RbGe3As3 (Pnma), (001) surface; r2SCAN+rVV10; E_surf 0.37 J/m2